First-principles data

According to rMS-RPBEl, Sc6As2PSb2Bi (C2/m) (remark: doubtful: it includes the strain energy of another functional's geometry) has a ΔH_mix relative to Sc6As3Sb2Bi (C2/m) and Sc6P3Sb2Bi (C2/m) of 0.994 meV atom⁻¹.